Computed values

DFT-PBEsol run on Sc2V2PdCu (P4/mmm) finished: DOS within ~0.2 eV of EF = 0.843 states/eV per atom
DFT-PBEsol run on AgAl (P-6m2) finished: DOS within ~0.2 eV of EF = 0.241 states/eV per atom, mean Fermi velocity ⟨vF⟩ = 9.905 10⁵ m/s, ħω_p (directional average) = 6.899 eV, basal-plane Drude plasma energy ħω_p = 6.895 eV, unscreened plasma frequency along c = 6.907 eV, direction-averaged ρλ = 12.07 10⁻¹⁶ Ω m²
WC run on HfH2 (Fm-3m), on the lattice of TiH2 finished: DOS within ~0.2 eV of EF = 0.346 states/eV per atom, mean Fermi velocity ⟨vF⟩ = 3.233 10⁵ m/s
DFT-PBE run on Sn₂FeMn₅ (No. 38) finished: DOS within ~0.2 eV of EF = 0.786 states/eV per atom, spin polarization near EF = 4.15 %, highest spin magnetic moment among all atomic sites = 1.850 Bohr magnetons
DFT (LDA) run on antifluorite dimagnesium plumbide, biaxial ε∥ = +0.75%, (001) plane (remark: doubtful: the k-mesh, or the interpolation on it, may be too coarse) finished: DOS within ~0.2 eV of EF = 0.120 states/eV per atom
DFT (r2SCAN) run on Ta₃Si₅ (No. 47) finished: DOS within ~0.2 eV of EF = 0.333 states/eV per atom
revPBE run on Cs (Im-3m) finished: DOS within ~0.2 eV of EF = 1.280 states/eV per atom, mean Fermi velocity ⟨vF⟩ = 5.683 10⁵ m/s
DFT-PBEsol run on diindium tritelluride, nanosheet finished: DOS within ~0.2 eV of EF = 0.392 states/eV per atom, mean in-plane stiffness (2D Young's modulus) = 51.10 N/m
rev-vdW-DF2 run on GeReSe₄ (No. 156), external pressure of 0.5 GPa finished: DOS within ~0.2 eV of EF = 0.628 states/eV per atom, spin polarization near EF = 55.06 %, highest spin magnetic moment among all atomic sites = 0.682 Bohr magnetons
AM05 run on Cd₃B₂Pb₃C₂ (No. 187), with the lattice vectors of Cd₃B₂Sn₃C₂ finished: DOS within ~0.2 eV of EF = 0.358 states/eV per atom
DFT-PBEsol run on Ir₂RuSi₆ (No. 164) finished: DOS within ~0.2 eV of EF = 0.468 states/eV per atom
DFT (LDA) run on copper monoselenide (No. 129), under uniaxial strain of +0.8% in the [110] direction finished: DOS within ~0.2 eV of EF = 0.674 states/eV per atom, mean Fermi velocity ⟨vF⟩ = 4.751 10⁵ m/s
DFT-PBEsol run on NbSi₄C₃Ge₂ (No. 156), external pressure of 9 GPa finished: DOS within ~0.2 eV of EF = 0.360 states/eV per atom
DFT-PBEsol run on HfTi₃CN₃ (No. 160), biaxial ε∥ = +1.5%, (0001) plane finished: DOS within ~0.2 eV of EF = 0.353 states/eV per atom, strain-induced change in total energy = 7.434 meV/atom, half-trace of the in-plane stress tensor (compression negative) = 7.764 GPa
DFT (LDA) run on CuBe₃ (No. 12) finished: DOS within ~0.2 eV of EF = 0.157 states/eV per atom
DFT (r2SCAN) run on Ag₃Pt (No. 221), biaxial ε∥ = +1.5%, (001) plane finished: DOS within ~0.2 eV of EF = 0.283 states/eV per atom, mean Fermi velocity ⟨vF⟩ = 9.935 10⁵ m/s, strain-induced change in total energy = 2.783 meV/atom, half-trace of the in-plane stress tensor (compression negative) = 1.540 GPa
DFT (r2SCAN) run on NiAs-type SnAu, biaxial ε∥ = +3%, (101̄0) plane finished: DOS within ~0.2 eV of EF = 0.327 states/eV per atom, mean Fermi velocity ⟨vF⟩ = 11.48 10⁵ m/s, half-trace of the in-plane stress tensor (compression negative) = 2.543 GPa
DFT (r2SCAN) run on GeInSbTe₄ (No. 160) (remark: doubtful) finished: DOS within ~0.2 eV of EF = 0.594 states/eV per atom
r2SCAN+rVV10 run on NbW2S6, sheet, +1% biaxial strain in its plane finished: DOS within ~0.2 eV of EF = 0.293 states/eV per atom
r2SCAN+SOC run on TaWO4 (P-6m2), +1.5% biaxial strain in the (0001) plane, other dimensions held finished: DOS within ~0.2 eV of EF = 0.469 states/eV per atom
DFT-PBEsol run on hcp elemental silver (No. 194) finished: DOS within ~0.2 eV of EF = 0.286 states/eV per atom, mean Fermi velocity ⟨vF⟩ = 13.36 10⁵ m/s
revTPSS run on HfTi3N4 (Cmmm) finished: DOS within ~0.2 eV of EF = 0.414 states/eV per atom
DFT (r2SCAN) run on RuNbLaKO₆ (No. 216), under uniaxial strain of +1.5% in the [111] direction (remark: doubtful) finished: DOS within ~0.2 eV of EF = 0.271 states/eV per atom, spin polarization near EF = -99.50 %, highest spin magnetic moment among all atomic sites = 0.806 Bohr magnetons
DFT-PBEsol run on hafnium mononitride (No. 225), with the lattice vectors of TiN finished: DOS within ~0.2 eV of EF = 0.239 states/eV per atom, mean Fermi velocity ⟨vF⟩ = 13.09 10⁵ m/s, Hill shear modulus = 275.0 GPa, E_VRH = 723.4 GPa, C11 = 1504 GPa, C12 = 227.1 GPa; vs experimental value: unstrained HfN (NaCl type, Fm-3m): Young's modulus 464 GPa; unstrained HfN (rock salt, Fm-3m): shear modulus 174 GPa
DFT-PBEsol run on SrNbO3 (Pm-3m), on the lattice of SrTiO3 finished: DOS within ~0.2 eV of EF = 0.206 states/eV per atom
rVV10 run on WNbS₂Se₂ (No. 187), external pressure of 1.5 GPa finished: DOS within ~0.2 eV of EF = 0.495 states/eV per atom
DFT (r2SCAN) run on Ni₂Pt₂GeSi₃ (No. 6), under uniaxial strain of +1.5% in the [010] direction finished: DOS within ~0.2 eV of EF = 0.218 states/eV per atom
DFT-PBEsol run on Nb2CN (Pmmn), -1% uniaxial strain along [001] finished: DOS within ~0.2 eV of EF = 0.413 states/eV per atom, strain-induced change in total energy = 1.336 meV/atom, uniaxial stress σ (positive in tension) = -3.905 GPa
DFT (r2SCAN) run on Lu2SbBi (R-3m) finished: DOS within ~0.2 eV of EF = 0.120 states/eV per atom
DFT-PBE run on Ga₄N₂PAs (No. 156), +2.25% uniaxial deformation along [0001], cell otherwise fixed finished: DOS within ~0.2 eV of EF = 0.093 states/eV per atom, strain-induced change in total energy = 5.248 meV/atom, uniaxial stress σ (positive in tension) = 4.313 GPa
DFT (LDA) run on FePd₃ (No. 221), with the lattice vectors of Ni₃Fe finished: DOS within ~0.2 eV of EF = 1.064 states/eV per atom, mean Fermi velocity ⟨vF⟩ = 3.041 10⁵ m/s, spin polarization near EF = -45.29 %, highest spin magnetic moment among all atomic sites = 2.573 Bohr magnetons; vs experimental value: unstrained FePd3 (Cu3Au type, Pm-3m): ordered moment 2.7 μB (for Fe)
DFT-PBE run on FeKSSe (No. 9), biaxial ε∥ = +2.4%, (001) plane (remark: not the ground state) finished: DOS within ~0.2 eV of EF = 0.523 states/eV per atom, spin polarization near EF = 50.59 %, highest spin magnetic moment among all atomic sites = 2.213 Bohr magnetons, strain-induced change in total energy = 2.559 meV/atom, half-trace of the in-plane stress tensor (compression negative) = 0.647 GPa